Computed values

| Compound | Space group | Case | Theory | Remark | Result |
|---|---|---|---|---|---|
| KScBr4 | Cmmm | - | r²SCAN | doubtful | electron effective mass m* 1.87 m_e |
| NbSiCSn | P3m1 | - | GGA-PBE | - | cell volume per atom 17.8 Å^3/atom |
| AlGaNSb | Pc | - | PBE+D3 | doubtful: it includes the strain energy of another functional's geometry | formation energy -0.32 eV atom⁻¹ |
| GeSe | - | sheet | GGA-PBE | doubtful | length of lattice vector b 4.270 Å |
| ScYGa2N4 | R3m | - | MACE-MPA-0 (machine-learned potential) | - | cell volume per atom 11.4 Å^3/atom |
| Y2Te2S | - | freestanding sheet, on the lattice of Bi2Te2S | HSE | - | ionization energy 6.35 eV |
| simple cubic Sb | - | at 1 GPa | LDA+SOC | - | avg. Fermi velocity vF 15.74 10⁵ m/s |
| CuPt-ordered Ga2PAs | R3m | -2% uniaxial strain along [11-20] | PET-OMAD-S (machine-learned potential) | - | strain energy per atom 3.111 meV atom⁻¹; uniaxial tensile stress (negative in compression) -2.307 GPa |